Simulation summary

* neutral Ge atom interacting with a neutral W atom in vacuum, lowest-energy state found, with respect to the isolated atoms: scalar-relativistic CCSD(T) (remark: not checked against measurements) interaction energy (0.9 Å apart) 284.5 eV
* AlF on the (111) surface of molybdenum: rev-vdW-DF2 (remark: this method missed its lab check) adsorption energy (negative if bound) -3.09 eV, formation energy (against Al(s), HF(g) and H2(g)) -3.03 eV
* m-HfO2(-111) fluorinated to 18.3 F per nm², reaction Hf(acac)* + F* + Hacac(g) → Hf(acac)2* + HF(g) at a top Hf atom (originally bonded to already come out onto the surface, 6.3 Å from its site, and has 6 F), restructured surface, 1.31 nm² supercell: HSE06-D3(BJ)//r²SCAN+rVV10 (remark: not checked against measurements; the surface has many rebuilt forms, and lower ones may exist; the surface is metastable, as it has a lower form) reaction energy of the ligand's uptake -0.82 eV
* gas-phase reaction GaH2(NMe2) → GaH2 + NMe2: ωB97M(2)//PBE0-D3(BJ) (remark: not checked against measurements) bond dissociation enthalpy at 298 K 348.4 kJ/mol
* AlH(CH3)(ads) → AlH(ads) + CH3(ads) on mixed-terminated (Al/Co) CoAl(110): r²SCAN+rVV10//rev-vdW-DF2 (remark: this method puts whole depositions too far uphill; the slab's lower magnetic state isn't used) reaction energy (each species adsorbed separately) 0.67 eV
* one H atom captured in an O vacancy in a-InGaZnO_x (In:Ga:Zn = 2:3:1), mean over 3 sites with 2×In + 2×Ga around each: HSE06 hybrid DFT (remark: a learned potential made the glass; not checked against measurements; in r2SCAN it would probably ionise first at some sites) lowest single-hop barrier (charge +1, from H on metal to a hydroxyl) 1.05 eV
* Si(001)–Si4O5N2 interface, Si atom (bonded to 1 H at 1.60 Å and 3 Si at 2.34 to 2.35 Å; bonded to the added H; 8.8 Å into the Si from the interface) at interstitial H (charge +1; 8.0 Å into the Si from the interface) in a stack: HSE06 ΔSCF (remark: atoms' shifts narrowly missed their lab check; one small model of the interface; the frozen core made Si's shifts 12% too large in test molecules) core-level Si 2p binding-energy shift (relative to the mean line inside the Si without the defect) 1.17 eV
* monoclinic hafnium oxide [P2_1/c], Ru_Hf defect, spin-polarized, total moment 1 μB at charge state -1 and 0 μB at charge state -2: r2SCAN meta-GGA (remark: this method missed its lab check) transition level above valence band (-1/-2) 3.42 eV, transition level below conduction band (-1/-2) 1.16 eV
* aqueous cleavage of the In-O bond of In(OH)2(H2O)-OSn(OH)3 (a cluster model of an oxide of In, Ga, Zn or Sn, such as IGZO or ITO) by F⁻, 3 additional explicit water molecules, 1 M etchant, pathway in which the metal first binds the incoming group: ωB97M-V/SMD//B3LYP-D4 (remark: this method missed its lab check; includes the metal's uptake of water; the metal may hold too few waters; forms with a further bridge, which can be much lower, were left out) Gibbs energy of the reactant complex relative to the separated reactants (25 °C) -83.6 kJ/mol, Gibbs energy of the first transition state relative to the separated reactants (In-F forms, 25 °C) -57.0 kJ/mol, Gibbs energy of the intermediate relative to the separated reactants (with the bond whole and a new group other than water on the metal, 25 °C) -98.2 kJ/mol, Gibbs energy of the second transition state relative to the separated reactants (In-O breaks, 25 °C) -63.6 kJ/mol, Gibbs energy of the product complex relative to the separated reactants (25 °C) -75.7 kJ/mol
* H-capped Si0.5Ge0.5(100)-(2×1) (one H per dimer atom) after uptake of 1.6 HF per nm², removal of one surface atom as SiF2(g), periodic surface cell, 1.23 nm² in area: rev-vdW-DF2//r²SCAN+rVV10 (remark: not checked against measurements; a rebuilt layer, which a real surface needn't reach; an upper bound; one random arrangement of the alloy) removal energy (at the easiest site found, with any ligands taken from the surface) 2.62 eV
* gas-phase dissociative electron attachment e⁻ + AsH2(OSiMe3) → AsH(OSiMe3) + H⁻: CCSD(T)//ωB97X-D3(BJ) (remark: not checked against measurements) thermochemical threshold energy at 0 K 2.21 eV
* model SiOCH: methylated a-SiO2, 2.8 Si-CH3 nm⁻², 1.4 OH nm⁻², reaction [C8H18O3P]* + Ru(tmm)(CO)3 → [C8H18O3P]Ru(tmm)(CO)2* + CO (Ru(tmm)(CO)3 = tricarbonyl(trimethylenemethane)ruthenium) at a full inhibitor layer of octylphosphonic acid (bound by OctPO3H2 + OH* → PC8H18O3* + H2O; 0.7 per nm²), supercell area 1.45 nm², p_gas = 10 Pa: transition-state theory on ωB97M-V//r²SCAN+rVV10 (remark: not checked against measurements; one patch of a glass that a learned potential made; the separated products may be too high; the slab may have a lower form; with estimated vibrations) Arrhenius activation energy of desorption of the gaseous product (250 °C) 0.20 eV, log10 of the rate constant of desorption of the gaseous product in s⁻¹ (250 °C) 12.1
* the gas-phase reaction Sb(NEtMe)3 + H2O → Sb(NEtMe)2(OH) + HNEtMe: ωB97M-V//PBE0-D3(BJ) (remark: not checked against measurements) reaction enthalpy at 298 K -27.6 kJ/mol, Gibbs energy of reaction at 298 K and 1 bar -40 kJ/mol, Gibbs energy of reaction at 500 K and 1 bar -49 kJ/mol, Gibbs energy of reaction at 700 K and 1 bar -59 kJ/mol
* the reaction HCO* → CH* + O* on N-terminated ε-TaN(10-11): RPBE//rev-vdW-DF2 activation barrier from the adsorbed reactant 1.25 eV
* reaction TaF5* + AlH3* → AlH3F* + TaF4* on the Al-terminated Al3Ta(110) surface: RPBE//rev-vdW-DF2 (remark: this method puts whole depositions too far uphill) reaction energy (each species adsorbed separately) -0.23 eV
* zirconium nitride (ZrN) [Fm-3m], migration of the carbon interstitial, at rest C takes a site of N and pushes that atom out, under 1 bar each of CH4 and H2, as if the solution stayed dilute and no compound formed: RPBE + harmonic transition-state theory on rescaled r²SCAN geometries and vibrations (remark: not checked against measurements) log10 of the permeability in atoms/(m s) (100 °C) -67.1, log10 of the permeability in atoms/(m s) (400 °C) -24.8, log10 of the permeability in atoms/(m s) (800 °C) -4.9
* HfO2 (Pca2₁) doped with Ti at 6.25% of the cation sublattice, single-domain (111) epitaxial film at +1% in-plane biaxial strain, single Hf30Ti2O64 SQS, 1 ∥ long axis, 3 ∥ polarization defined relative to the fluorite phase: DFT (PBEsol) (remark: not checked against measurements) piezoelectric constant d33,f of a clamped film (along its normal) -1.19 pm/V
* diamond cubic silicon [Fd-3m], C_i–Al_Si center, minimum-energy configuration at every charge state: HSE06 hybrid DFT lowest principal value of the elastic dipole (positive if it expands the crystal) (charge 0) -4.2 eV, middle principal value of the elastic dipole (positive if it expands the crystal) (charge 0) 9.8 eV, highest principal value of the elastic dipole (positive if it expands the crystal) (charge 0) 15.4 eV
* process CF2ICF2I(g) + e⁻ → CF2ICFI(g) + F⁺(g) + 2e⁻, parent molecule: tetrafluoro-1,2-diiodoethane: CCSD(T)//ωB97X-D3(BJ) thermochemical threshold energy at 0 K 22.12 eV
* NiSi [Pnma], free-standing 0.64 nm diameter [100] nanowire, 14 atoms per repeat, as Ni7Si7: RPBE on rescaled r²SCAN geometries (remark: partly reconstructed from the ideal cut; functionals differ widely on its moments) density of states at the Fermi level 0.872 states/(eV atom)
* amorphous InGaZnO4 with a low mass density of 4.75 g cm⁻³, In atom (bonded to 4 O; 2.66 Å from the defect) at an O vacancy holding two H (charge +2; as one H on metal and a hydroxyl; the missing O was bonded to 1 In and 3 Zn; nearest metals Zn at 1.9 Å, In at 1.9 Å, Zn at 2.0 Å, Zn at 3.1 Å and Zn at 3.2 Å): r2SCAN meta-GGA (remark: such values missed their lab check, which had only other elements; a learned potential made the glass) quadrupole coupling C_Q of ¹¹⁵In -230 MHz, field-gradient asymmetry η 0.72
* Si dangling bond with two Ge back bonds and one O back bond near the interface between a HfO2/SiO2 stack and Si0.75Ge0.25(001) strained to the Si lattice constant, 0.4 Å into the Si0.75Ge0.25 from interface 4, the lower (001) face of Si0.75Ge0.25 against SiO2, total charge +1, reaction: Si-H → bare Si + H in a nearby bond: r2SCAN meta-GGA (remark: one path at one site in one model; the bonds that change differ from those named; the same calculation in HSE06 missed its lab check) energy of the transition state relative to the neutral passivated site alone and a hole at the valence edge of Si0.75Ge0.25 3.01 eV, energy of the final state relative to the neutral passivated site alone and a hole at the valence edge of Si0.75Ge0.25 1.92 eV
* InMe3 adsorbed on fluorinated α-Al2O3(0001), with 15.3 bridging F per nm², undissociated, 0.73 molecules/nm²: r²SCAN+rVV10 net Bader charge on the adsorbate 0.04 e, vacuum level shift on adsorption 0.02 eV
* substitutional Si on Ti sites at the (131) twin boundary of C54-TiSi2, one antisite atom per 0.73 nm², with a the shortest axis and c the longest: RPBE (remark: not checked against measurements) Rice-Wang change in the work of separation per antisite atom (negative if embrittling) (antisite atom left where the cleavage finds it) -0.47 eV
* TaN(001)/m-HfO2(001)/TaN(001) stack, Ta atom (bonded to 5 N at 2.17 to 2.50 Å and 1 O at 2.27 Å; in the electrode's outer plane) in a stack: LAK ΔSCF on r²SCAN geometries (remark: atoms' shifts narrowly missed their lab check; one small model of the interface; the stack has a lower, rebuilt form) difference of the Ta 4f binding energy from that of gaseous TaF5 (the solid's counted from the Fermi level, and the gas's from the vacuum level) -11.77 eV, core-level Ta 4f binding-energy shift (relative to the mean line inside the electrode) 0.09 eV
* wurtzite ZnO [P63mc], Sn on Zn's site, charge +1, spin 1/2, about C3v symmetry, nucleus: Zn with 4 O at 1.94 to 2.04 Å, 3.32 Å from the atom with the most spin, mean of 6 alike: PBEsol on HSE06 geometries (remark: probably depends on the cell's size; the isotropic part lacks core polarization) isotropic ⁶⁷Zn hyperfine coupling a 15.0 MHz, axial ⁶⁷Zn hyperfine coupling b (A∥ = a + 2b) 0.18 MHz
* isolated potassium atom on a free-standing hexagonal BN monolayer with a single boron vacancy, landing site, 71 atoms in the sheet supercell: HSE06+rVV10 on r²SCAN+rVV10 geometries highest filled level relative to the vacuum (on the atom's side) -5.43 eV, lowest empty level relative to the vacuum (on the atom's side) -2.66 eV
* zinc-blende aluminum phosphide [F-43m], Si_P defect, BTE-RTA, T = 300 K, q = -1, n_def = 1e20 cm⁻³, carrier-phonon scattering not included: PBEsol (partly with r²SCAN force constants) + T-matrix and Boltzmann transport (remark: the same calculation in r2SCAN missed its lab check on dopants that give free carriers; the defect's scattering is probably a little low; the change in the bonds probably reaches beyond the atoms calculated) phonon frequency (below which 50% of the heat is carried) 2.5 THz, phonon mean free path (below which 50% of the heat is carried) 320 nm
* clean Co(0001), ordered monolayer of the alkyne C14H26 (R-C≡CH → RCC* + ½ H2, R = dodecyl), areal density 5.44 nm⁻², 2-molecule supercell: rev-vdW-DF2 (remark: this kind of calculation missed its lab check; such tilts were far too large) mean tilt of the tails from the surface normal 23 degrees
* perovskite compound LaLuO3, (001) thin film at a biaxial misfit strain of 0%, Pnma symmetry: DFT (PBEsol) (remark: not checked against measurements) strain energy relative to the stress-free cell 0.0 meV per formula unit, mean in-plane stress (positive if tensile) -0.1 GPa
* the gas-phase dissociative electron attachment e⁻ + PtOF → PtO⁻ + F: ωB97M-V//ωB97X-D3(BJ) (remark: not checked against measurements; unsure, as CCSD(T) disagrees; a ground state's spin is unsure) thermochemical threshold energy at 0 K 1.93 eV
* gas-phase reaction Rh(CH2CHCH2)3 + CH3OH → Rh(CH2CHCH2)2(CH3O) + CH3CHCH2: PBE0-D3(BJ)//ωB97X-D3(BJ) (remark: the same calculation in ωB97M-V missed its lab check on transition metals' reaction enthalpies) reaction enthalpy at 298 K 66.6 kJ/mol